{"compound": "KLuHgF6", "space_group": "No. 174", "method": "r2SCAN", "heat of formation [eV/atom]": -3.18}
{"compound": "BaPd4Ge4", "space_group": "I422", "method": "r2SCAN", "heat of formation [eV/atom]": -0.54}
{"compound": "spinel CoFe2O4", "space_group": "Fd-3m", "method": "r²SCAN+U", "heat of formation [eV/atom]": -1.59, "measured": "formation enthalpy -1087.4 kJ/mol (298 K)"}
{"compound": "CsMn2N2", "space_group": "No. 139", "method": "r2SCAN", "heat of formation [eV/atom]": -0.45}
{"compound": "Na2CdGeSe4", "space_group": "No. 121", "method": "r²SCAN+rVV10", "heat of formation [eV/atom]": -0.78}
{"compound": "Hf3Ta2Ge3C", "space_group": "No. 121", "method": "r2SCAN", "heat of formation [eV/atom]": -0.50}
{"compound": "Tl2MnFeS4", "space_group": "No. 5", "method": "r2SCAN", "heat of formation [eV/atom]": -0.62}
{"compound": "Ti4ReOs2Pt", "space_group": "No. 139", "method": "PBE", "heat of formation [eV/atom]": -0.67}
{"compound": "ScCo4Si2", "space_group": "No. 136", "system": "treated as non-magnetic", "method": "r2SCAN", "heat of formation [eV/atom]": -0.43}
{"compound": "InNb6S8", "space_group": "P-6", "method": "r2SCAN", "heat of formation [eV/atom]": -1.22}
{"compound": "Tl3PbCl5", "space_group": "No. 76", "method": "r²SCAN+rVV10", "heat of formation [eV/atom]": -1.30}
{"compound": "Co2Pd6Pt", "space_group": "No. 65", "method": "r2SCAN", "heat of formation [eV/atom]": -0.05}